First-principles data

Q: What does B3PW91 give for Mg₂SeTe [#166]?
A: The computed direct gap Eg,dir is 2.538 eV.